Formula	Space group	System	Theory	Result
AsCuPd2	Fm-3m, No. 225	Li(Cu) defect, 1 in 8	rVV10	D(E) averaged from about 0.4 eV below to about 0.4 eV above EF 0.455 states/eV per atom
Mo3S5Se3V	P3m1, No. 156	-	HSE06+D3(BJ)	D(E) averaged from about 0.4 eV below to about 0.4 eV above EF 0.045 states/eV per atom; spin polarization around the Fermi energy 9.37 %; maximum site-projected spin moment 1.125 μ_B
GaIr3Y2	R-3m, No. 166	Ge(Ga) defect, 1 in 4	GGA-PBEsol	D(E) averaged from about 0.4 eV below to about 0.4 eV above EF 0.627 states/eV per atom
Nb2Mn3Pt	R-3m	Ni substituting for Pt, 1 in 4	HSE06 hybrid DFT	D(E) averaged from about 0.4 eV below to about 0.4 eV above EF 0.558 states/eV per atom
β1-trinickel silicide	-	-	TASK	D(E) averaged from about 0.4 eV below to about 0.4 eV above EF 0.619 states/eV per atom
AgIn2MnSe4	I-42m, No. 121	-	GGA-PBEsol	D(E) averaged from about 0.4 eV below to about 0.4 eV above EF 0.311 states/eV per atom; spin polarization around the Fermi energy -53.03 %; maximum site-projected spin moment 3.816 μ_B
Au4CuSn3	P-6m2, No. 187	neutral Cu(Sn) defect (site 2 of 2), 32-atom cell	rev-vdW-DF2	D(E) averaged from about 0.4 eV below to about 0.4 eV above EF 0.412 states/eV per atom
Co2Hf3NiSi3	P3m1, No. 156	neutral Si(i) defect, 36-atom cell	r2SCAN meta-GGA	D(E) averaged from about 0.4 eV below to about 0.4 eV above EF 0.486 states/eV per atom